Calculated properties

trigonal SrAu2AgZn2 intermetallic in P-3m1, No. 164, (11-20) slab, 8.9 Å thick by HISS+SOC → workfunction 3.77 eV
rhombohedral YScPd4Sn2 intermetallic in R-3m, No. 166, (11-20) slab, 6.9 Å thick by LDA → workfunction 3.80 eV